| crystal | symmetry | theory | bulk elastic modulus [GPa] |
|---|---|---|---|
| AgInGeO4 | I-4, No. 82 | DFT-PBEsol | 62 |
| V3Cr2Ru | P4/mmm, No. 123 | DFT-PBEsol | 256 |
| MgYCo4 | F-43m | SevenNet-l3i5 (machine-learned potential) | 107 |
| BaSrTlInI6 | R3 | DFT-PBEsol | 15 |
| LaAlPb2 | P-3m1, No. 164 | DFT-PBEsol | 48 |
| Cs2Ge3Te5 | C2/m, No. 12 | DFT-PBEsol | 19 |
| TaTi2Nb12 | I4/m, No. 87 | SevenNet-0 (machine-learned potential) | 165 |
| In6N2AsPSb2 | Cm, No. 8 | PET-OMAD-S (machine-learned potential) | 59 |
| Rb2NiH4 | I4/mmm | GAM | 14 |
| Sr5Bi2O2 | P4/mmm, No. 123 | DFT (LDA) | 55 |
| Ag2HgSiS3Se | Cm, No. 8 | PET-MAD-S 1.6 (machine-learned potential) | 50 |
| Hf3GeCN | P-3m1, No. 164 | PET-OMAD-S (machine-learned potential) | 176 |
| FrZnI3 | Cmc2_1, No. 36 | DFT-PBEsol | 8 |
| Hf3CoSi3 | C2/m, No. 12 | DFT-PBEsol | 174 |
| CaPd2GaGe | P4/nmm | DFT-PBEsol | 98 |
| HfRhAs | P-62m | DFT-PBEsol | 196 |